PdNiSi₂ [Pmn2₁], (100) face, film thickness 8.5 Å / r2SCAN+rVV10 / surface energy: 1.92 J/m²
wurtzite magnesia, (10-10) face, film thickness 14.3 Å / LAK (remark: doubtful: it includes the strain energy of another functional's geometry) / surface energy: 1.52 J/m²; vs experiment: MgO (Fm-3m): mean surface energy = 1 J/m² (298 K, in vacuum)
WMo [Cmmm], (010) face, film thickness 9.0 Å / LDA / surface energy: 3.44 J/m²
GaInAsSb [P3m1], (11-20) surface, 8.6 Å film / PBE (remark: doubtful: it includes the strain energy of another functional's geometry) / surface energy: 0.39 J/m²
CoNiGeSi [P2₁], (100) face, film thickness 4.6 Å / PBEsol (remark: doubtful: it includes the strain energy of another functional's geometry) / surface energy: 1.40 J/m²
orthorhombic tungsten phosphide, (001) face, film thickness 9.4 Å / PBE / surface energy: 2.14 J/m²
BaLa₂Cl₈ [C2/m], (100) face, film thickness 8.4 Å / PBEsol / surface energy: 0.22 J/m²
CoCuAl [F-43m], (110) face, film thickness 3.9 Å / PBEsol / surface energy: 1.43 J/m²
Al₄AsSb₃ [R3m], (11-20) face, film thickness 4.3 Å / PBEsol / surface energy: 0.53 J/m²
WC-type molybdenum monocarbide, (11-20) face, film thickness 10.1 Å / PBEsol / surface energy: 3.76 J/m²
Zr3Te2S [R32], (10-10) surface, 9.2 Å film / PBEsol (remark: doubtful: it includes the strain energy of another functional's geometry) / surface energy: 1.23 J/m²
yttria [Pbcn], (010) face, film thickness 11.6 Å / PET-MAD-S 1.6 (machine-learned potential) / surface energy: 1.68 J/m²; vs experiment: Y2O3 (cubic, Ia-3): mean surface energy = 1.66 J/m² (surface enthalpy)